We ran rSCAN on Sc2TiCu (P4/mmm) and found that its density of states within about 0.2 eV of the Fermi level is 1.139 states/eV per atom and its mean Fermi velocity is 2.435 10⁵ m/s.
We ran DFT (PBEsol) on ordered TiVSi0.5Ge0.5 (I4mm) (fixed Hf2V2SiGe cell) and found that its density of states within about 0.2 eV of the Fermi level is 0.631 states/eV per atom.
When Al3BN3Sb (Amm2) is calculated with DFT (r2SCAN), the density of states within about 0.2 eV of the Fermi level is 0.136 states/eV per atom.
We ran HSE12s on RhAgPtNiAl4 (Pmmm) and found that its density of states within about 0.2 eV of the Fermi level is 0.263 states/eV per atom.
When WInOI4 (C2/m) is calculated with DFT (LDA) (remark: doubtful: the average over energy may be far from the value at the Fermi level itself, and can even change the other way), the density of states within about 0.2 eV of the Fermi level is 0.686 states/eV per atom.
When aluminium diboride (P6/mmm) (+1% [1-100] uniaxial strain) is calculated with HSE12, the density of states within about 0.2 eV of the Fermi level is 0.101 states/eV per atom, the energy relative to the unstrained cell is 1.540 meV/atom and the uniaxial stress, positive in tension is 6.062 GPa.
We ran DFT (PBEsol) on Fe2Cu4SeS3 (Cm) (on the lattice of Fe2Pd4SeS3) and found that its density of states within about 0.2 eV of the Fermi level is 0.558 states/eV per atom.
We ran r2SCAN+D3(BJ) on Re3S5Se (P3m1) and found that its density of states within about 0.2 eV of the Fermi level is 0.884 states/eV per atom.
We ran DFT (LDA) on AgCu8 (R-3) (remark: doubtful) and found that its density of states within about 0.2 eV of the Fermi level is 0.301 states/eV per atom.
We ran DFT (LDA) on Y2WMoSi2C (Cm) (+2% [001] uniaxial strain) and found that its density of states within about 0.2 eV of the Fermi level is 0.276 states/eV per atom.
When BaMgAgGa (R3m) (+2.4% [0001] uniaxial strain) is calculated with hybrid DFT (HSE06), the density of states within about 0.2 eV of the Fermi level is 0.503 states/eV per atom and the mean Fermi velocity is 4.411 10⁵ m/s.
When Pt5Au (Cmmm) is calculated with LAK, the density of states within about 0.2 eV of the Fermi level is 1.248 states/eV per atom.
We ran MS2 on CuGaF4 (P-43m) (at p = 4 GPa) and found that its density of states within about 0.2 eV of the Fermi level is 1.325 states/eV per atom.
We ran optB86b-vdW+U+SOC on LuZrBi (P4/nmm) and found that its density of states within about 0.2 eV of the Fermi level is 0.830 states/eV per atom.
When ZrCu2Si (P63/mmc) is calculated with hybrid DFT (HSE06), the density of states within about 0.2 eV of the Fermi level is 0.099 states/eV per atom.
When mitrofanovite Pt3Te4 (R-3m) is calculated with DFT (LDA), the density of states within about 0.2 eV of the Fermi level is 0.329 states/eV per atom.
When Mo4C3 (R-3m) is calculated with DFT (r2SCAN), the density of states within about 0.2 eV of the Fermi level is 0.470 states/eV per atom, the shear modulus (Hill average) is 121.0 GPa, the Young's modulus (Hill average) is 316.7 GPa, the elastic constant C11 is 472.1 GPa, the elastic constant C12 is 168.8 GPa and the elastic constant C13 is 181.6 GPa.
When Pt2Ni3Pb4 (P3m1) (at 9 GPa) is calculated with r2SCAN+SOC, the density of states within about 0.2 eV of the Fermi level is 0.463 states/eV per atom.
When TiCo5Pt4 (P4/mmm) is calculated with WC, the density of states within about 0.2 eV of the Fermi level is 1.458 states/eV per atom, the spin polarisation near the Fermi level is -70.91 % and the largest spin moment on one atom is 1.893 μB.
When YZn2O6 (P-31m) is calculated with TASK (remark: doubtful: the cells may be in different spin or electronic states, so their differences needn't come from the stated change), the density of states within about 0.2 eV of the Fermi level is 1.277 states/eV per atom.
When dihafnium silicide (I4/mcm) (+1.5% [100] uniaxial strain) is calculated with SCAN, the density of states within about 0.2 eV of the Fermi level is 0.390 states/eV per atom.
When Ir3Co4Rh (P4mm) (at p = 6 GPa) is calculated with DFT (PBEsol), the density of states within about 0.2 eV of the Fermi level is 1.246 states/eV per atom, the spin polarisation near the Fermi level is -12.91 % and the largest spin moment on one atom is 1.627 μB.
When WCo2Ni (P4/mmm) (+2.4% [001] uniaxial strain) is calculated with DFT (r2SCAN) (remark: doubtful: the average over energy may be far from the value at the Fermi level itself, and can even change the other way), the density of states within about 0.2 eV of the Fermi level is 0.515 states/eV per atom.
When PtRhNi (P3m1) is calculated with N12, the density of states within about 0.2 eV of the Fermi level is 1.665 states/eV per atom, the spin polarisation near the Fermi level is -21.75 % and the largest spin moment on one atom is 0.767 μB.
When Ni2AgAl4 (R3m) (fixed Ni2CuAl4 cell) is calculated with r2SCAN+rVV10, the density of states within about 0.2 eV of the Fermi level is 0.383 states/eV per atom.
We ran optB86b-vdW on Pt2Mo-type VNi2 (Immm) (under biaxial strain of +1.2% in the (001) plane) and found that its density of states within about 0.2 eV of the Fermi level is 0.901 states/eV per atom and its mean Fermi velocity is 3.397 10⁵ m/s.
When TiRu2Ga (Fm-3m) (on the lattice of TiCo2Ga) is calculated with DFT (r2SCAN), the density of states within about 0.2 eV of the Fermi level is 0.751 states/eV per atom, the mean Fermi velocity is 3.836 10⁵ m/s, the shear modulus (Hill average) is 147.5 GPa, the Young's modulus (Hill average) is 395.3 GPa, the elastic constant C11 is 567.1 GPa and the elastic constant C12 is 334.0 GPa.
We ran hybrid DFT (HSE06) on SnPbAs2 (R3m) and found that its density of states within about 0.2 eV of the Fermi level is 0.383 states/eV per atom and its mean Fermi velocity is 8.409 10⁵ m/s.
We ran r2SCAN+D3(BJ) on NiS2 (P63mc) (-2.4% uniaxial strain along [11-20]) and found that its density of states within about 0.2 eV of the Fermi level is 0.296 states/eV per atom, its energy relative to the unstrained cell is 4.908 meV/atom and its uniaxial stress, positive in tension is -4.077 GPa.
When ZrNb3C2P2 (P3m1) is calculated with DFT (PBEsol), the density of states within about 0.2 eV of the Fermi level is 0.247 states/eV per atom.
When Ru4Zn3Sn (I4/mmm) is calculated with DFT (LDA), the density of states within about 0.2 eV of the Fermi level is 1.341 states/eV per atom, the shear modulus (Hill average) is 81.39 GPa, the Young's modulus (Hill average) is 217.9 GPa, the elastic constant C11 is 375.9 GPa, the elastic constant C12 is 94.33 GPa and the elastic constant C13 is 200.6 GPa.
When LiCuAg3Zn4 (Imm2) (under biaxial strain of +1.5% in the (010) plane) is calculated with WC, the density of states within about 0.2 eV of the Fermi level is 0.272 states/eV per atom.